wurtzite AlN doped with 8.33% Sc on the cation sites, (0001) film, 0% biaxial strain, Al44Sc4N48 SQS cell, homogeneous polarization switching via the h-BN-like structure / LDA (remark: the same calculation in r2SCAN+rVV10 missed its lab check; real films switch at far lower fields) / intrinsic coercive field from the path's steepest slope (forward) 32.9 MV/cm / intrinsic coercive field from the path's steepest slope (backward) 32.9 MV/cm
Ge(111), with one H on each top Ge atom, etch step (*Ge)3GeH + HF(g) → (*Ge)3GeF + H2(g) (HF replacing H), 1.25 nm² cell / HSE06-D3(BJ)//r²SCAN+rVV10 (remark: not checked against measurements) / adsorption energy before reaction (negative if bound) -0.14 eV / reaction energy (from the separated reactants to the separated products) -0.23 eV / reaction energy (from the separated reactants to the adsorbed products, before desorption) -0.30 eV / desorption energy of the gaseous product 0.07 eV
amorphous InGaZnO4 (cooled at 270 K/ps), In atom (neighbours O at 2.06, 2.09, 2.09, 2.18 and 2.51 Å; nearest metal Zn at 3.03 Å; 3.67 Å from the defect) at an O vacancy (charge +1; the missing O was bonded to 1 In and 2 Ga; nearest metals Ga at 1.5 Å, Ga at 1.7 Å, In at 2.4 Å, In at 3.4 Å and In at 3.7 Å) / HSE06 on r²SCAN geometries (remark: not checked against measurements; a learned potential made the glass; this method's Ga and In couplings were 30 to 70% too small in two measured radicals; the isotropic part lacks core polarization; this form is never the stable one in HSE06) / isotropic ¹¹⁵In hyperfine coupling 38.2 MHz / principal ¹¹⁵In hyperfine value (smallest in size) 37.6 MHz / principal ¹¹⁵In hyperfine value (middle in size) 38.0 MHz / principal ¹¹⁵In hyperfine value (largest in size) 39.1 MHz
the gas-phase dissociation GeHBr3⁻ → GeHBr2 + Br⁻ / ωB97M-V//ωB97X-D3(BJ) (remark: not checked against measurements) / dissociation energy at 0 K 1.69 eV
HfN (Fm-3m), Co diffusion via vacancies, replacing nitrogen, with a nitrogen-site vacancy as its partner / r2SCAN / Bader charge of Co (at the transition state) -1.10 e / magnetic moment of Co (at the transition state) 0.0 μB / relaxation volume (at the transition state) 11.8 Å³ / shortest Co-Hf distance (at the transition state) 2.14 Å / shortest Co-N distance (at the transition state) 2.31 Å
an O vacancy near the interface of amorphous HfO2 on monolayer WSe2, 1.5 Å into the amorphous HfO2 from interface 2, at a site bonded to 3 Hf, Fermi level at the VBM of monolayer WSe2, against O2 molecules / r²SCAN+rVV10 (remark: one site in one model; a nearby site is lower; a lower state of another sort isn't counted; a lower structure may be missing; not checked against measurements) / formation energy (charge +2) 3.70 eV
an isolated pair of neutral Al and In atoms, lowest electronic state found, positive if the In end is positive / scalar-relativistic r²SCAN / dipole moment (1.8 Å apart) 0.10 D / dipole moment (2 Å apart) 0.15 D / dipole moment (2.2 Å apart) 0.20 D / dipole moment (2.4 Å apart) 0.26 D
near-interface O vacancy with added NH, for a-Al2O3 on a-InGaZnO4, 0.2 angstroms inside the InGaZnO4 (amorphous) from interface 1 / TASK (remark: one site in one model; shallow levels aren't counted; the passivant doesn't stay bonded at the defect; includes a wider rearrangement of the stack) / stable charge with the Fermi level at the VBM of amorphous InGaZnO4 4 e / stable charge with the Fermi level at the CBM of amorphous InGaZnO4 0.00 e
proton bound to O at the 180° domain wall on (100) in tetragonal PbTiO3, a, b lattice-matched to SrTiO3, defect charge +1 e, position (0.5, 0.5, 0) in fractions of the non-polar parent unit cell, 1 defect/65 Å² of domain wall, wall constrained to stay flat while moving / LDA on r²SCAN+rVV10 geometries (remark: not checked against measurements; may not be converged with the cell's length) / barrier for the same area of wall without the defect 0.360 eV
amorphous SiO2 with 4.1 OH per nm², C atom (in C7H11NZr; bonded to 3 H and N; one of 2 alike) of the adsorbed product of the step O-H* + O-Zr(C5H5)(NMe2)2* → (O)2Zr(C5H5)(NMe2)* + HNMe2 (earlier: ZrCp(NMe2)3 binds at O-H and loses NMe2 as HNMe2), coverage 0.69 per nm² / HSE06 ΔSCF on r²SCAN+rVV10 geometries (remark: its lab check passed, but had no case like this; one small patch, and a learned potential made the glass; the surface is metastable, as it has a lower form; the product may have lower forms) / core-level C 1s binding energy (from the vacuum level of the adsorbate-free surface, calibrated to one measured line) 291.32 eV
gaseous GeMeBr2⁺, singlet, cation of: dibromo(methyl)germanium / ωB97X-D3(BJ) / zero-point energy 1.058 eV / lowest harmonic wavenumber 27 cm-1 / highest harmonic wavenumber 3200 cm-1
gaseous Rh(CO)3(NO), name: tricarbonyl(nitrosyl)rhodium / ωB97M-V//ωB97X-D3(BJ) (remark: not checked against measurements; spin-contaminated) / anion vertical detachment energy 2.32 eV
NiSi2 (Fm-3m) / PBEsol + Boltzmann transport with electron-phonon scattering (remark: the same calculation in r2SCAN missed its lab check on Hall coefficients for a constant mean free path) / ordinary weak-field Hall coefficient at 295 K (negative if electron-like) 2.62 ×10⁻¹⁰ m³/C / phonon-limited Hall mobility at 295 K 24 cm²/(V s)
4-formula-unit perovskite SrTiO3 cell containing 1 Bi and 1 Li in place of Sr atoms, most stable of the arrangements considered, mechanically free, symmetry Pm, pseudocubic a, b, c from shortest to longest / r²SCAN+rVV10 (remark: this method missed its lab check; the cell is polar, so this may be a frozen ferroelectric's response; omits the quantum motion that keeps real SrTiO3 non-polar) / soft-mode frequency along a 88 cm-1 / soft-mode frequency along b 87 cm-1 / soft-mode frequency along c 88 cm-1 / soft-mode share of the ionic permittivity along a 0.11 / soft-mode share of the ionic permittivity along b 0.19 / soft-mode share of the ionic permittivity along c 0.17
gas-phase ion-pair formation e⁻ + Ir(Me-amd)(cod) → Ir(cod)⁺ + Me-amd⁻ + e⁻, Me-amd: N,N'-dimethylacetamidinato, cod: 1,5-cyclooctadiene / ωB97M-V//ωB97X-D3(BJ) (remark: not checked against measurements) / thermochemical threshold energy at 0 K 8.99 eV
the gas-phase dissociation Ga(MeCp)Me → Ga(MeCp) + CH3 / ωB97M-V//ωB97X-D3(BJ) (remark: not checked against measurements) / bond dissociation energy at 0 K 0.28 eV